Calculated properties

Sr2NiTeO6 in P21/c by r²SCAN+U → distance to the next valence band of its spin 0.00 eV
AuCrS4 in P2/m by r2SCAN meta-GGA → distance to the next valence band of its spin 0.72 eV